{"compound": "Ti3Ru2Fe", "space_group": "P4/mmm, tetragonal", "system": "manganese-on-ruthenium substitution, 25% Mn doping", "method": "r2SCAN", "remark": "doubtful: the average over energy may be far from the value at the Fermi level itself, and can even change the other way", "density of states N(E) averaged over approximately E_F ± 0.4 eV [states/eV per atom]": 0.358}
{"compound": "Nb5Pd4As4", "system": "(110) surface slab, thickness ≈ 7 Å", "method": "PBEsol", "lattice constant a [Å]": 3.765, "b-axis lattice constant [Å]": 14.77, "average nearest-neighbor distance ⟨d_NN⟩ [Å]": 2.482, "thickness between the outermost atoms [Å]": 6.731}
{"compound": "Nb2Se", "system": "(100) surface slab, thickness ≈ 14 Å, Sb substituted for the outermost Nb", "method": "r2SCAN", "work function Φ [eV]": 4.2}
{"compound": "PdGeTe", "space_group": "P213, cubic", "system": "neutral missing palladium atom, simulation box of 24 atoms", "method": "HSE06", "density of states N(E) averaged over approximately E_F ± 0.4 eV [states/eV per atom]": 0.273}
{"compound": "Fe4Al3Ge", "space_group": "P4/mmm, tetragonal", "method": "HSE06", "remark": "doubtful: the cell isn't fully relaxed", "density of states N(E) averaged over approximately E_F ± 0.4 eV [states/eV per atom]": 0.326, "spin polarization near the Fermi level [%]": -41.87, "largest atomic spin magnetic moment [Bohr magnetons]": 2.744}
{"compound": "Ti2Sn2S5Se3", "space_group": "Cm", "system": "As substituting for S (site 3 of 4), 1 in 10", "method": "PBEsol", "energy of substitution [eV]": 1.3}
{"compound": "Ta6Ru5Rh", "system": "(100) film, about 12 Å thick ({110} on the underlying tetragonal axes), with Mn for the outermost Ru", "method": "HSE06", "density of states N(E) averaged over approximately E_F ± 0.2 eV [states/eV per atom]": 0.500, "spin polarization near the Fermi level [%]": -18.25, "largest atomic spin magnetic moment [Bohr magnetons]": 4.144}
{"compound": "AuCuSi", "space_group": "F-43m, cubic", "system": "neutral missing gold atom, simulation box of 24 atoms", "method": "r2SCAN", "remark": "doubtful: the cell's symmetry or starting geometry may have kept it from a lower structure", "density of states N(E) averaged over approximately E_F ± 0.4 eV [states/eV per atom]": 0.368}
{"compound": "Ru4Pt3 (110)", "space_group": "I4/mmm, tetragonal", "system": "5.7 Å thick", "method": "r2SCAN", "work function Φ [eV]": 5.1}
{"compound": "Ru2B3", "space_group": "P63/mmc, hexagonal", "method": "WC+SOC", "density of states N(E) averaged over approximately E_F ± 0.4 eV [states/eV per atom]": 0.211}
{"compound": "VNiGe (010)", "space_group": "P21/m, monoclinic", "system": "10.1 Å thick", "method": "r2SCAN", "density of states N(E) averaged over approximately E_F ± 0.2 eV [states/eV per atom]": 0.748}
{"compound": "NaBa4Ta3O12", "space_group": "Im-3m, cubic", "method": "HSE06", "E_f [eV/atom]": -3.0}
{"compound": "AgCu2Zn3", "space_group": "P4/mmm, tetragonal", "system": "neutral missing copper atom, supercell size: 24 atoms, reference: pure elements", "method": "r2SCAN", "formation energy E_f [eV]": 0.7}
{"compound": "Zr2AuGe2", "space_group": "P4/mbm, tetragonal", "system": "scandium-on-zirconium substitution, on 1 of 12 sublattice sites", "method": "r2SCAN", "lattice constant a [Å]": 6.857, "c [Å]": 3.915, "average bond length at the dopant site (6 nearest neighbors) [Å]": 2.833, "relative change in volume per atom [%]": -0.022}
{"compound": "YC", "space_group": "C2/m", "system": "neutral H interstitial, 24-atom cell, C-rich", "method": "HSE06", "remark": "doubtful: it includes the strain energy of another functional's geometry", "formation energy E_f [eV]": -1.1}
{"compound": "Sc2IrBiO8", "space_group": "Cmmm, orthorhombic", "system": "neutral antisite iridium on the scandium sublattice, simulation box of 24 atoms", "method": "HSE06", "remark": "not the ground state", "computed maximum gap around the Fermi energy [eV]": 0.472, "computed energy gap between occupied and unoccupied states [eV]": 0.130, "net spin magnetization integrated over the cell [Bohr magnetons]": 2, "largest atomic spin magnetic moment [Bohr magnetons]": 0.958}